1. Si$_{0.5}$Ge$_{0.5}$ (100) (2×1) dimer-reconstructed surface, one H per dimer atom, partly Cl-substituted (3.3 Cl/nm² in place of H), recoil ejection of SiCl from the surface, kick along the outward normal to the group SiCl as a whole, which has 2 Si-Si and 1 Si-Ge bonds to the surface and whose Si lies 2.00 Å below the highest atom, 1.22 nm² cell at 0 K, one trajectory after a recoil of 9.558 eV: r²SCAN molecular dynamics restoring force on the SiCl group at t = 108.08 fs 0.54 eV/Å, restoring force on the SiCl group at t = 134.48 fs 0.35 eV/Å